First-principles data

Compound; Symmetry; System; Functional; VBM depth below vacuum [eV]
ordered Ba0.2Sr0.8O (010) surface; C2/m, monoclinic; 7.3 Å thin film; r2SCAN+D4; 3.10